Computed values

Compound & Space group & Method & Density ρ [g/cm³] & ΔE vs. competing phases [meV/atom] \\
\hline
RaV₁₃O₁₈ & P1, no. 1 & r2SCAN+U & 5.62 & -3 \\